First-principles data

formula, symmetry, theory, mean Sr Bader volume [Å³], mean Pd Bader volume [Å³], mean In Bader volume [Å³]
Sr2PdIn8, P4/mmm, r2SCAN, 19.0, 22.5, 28.3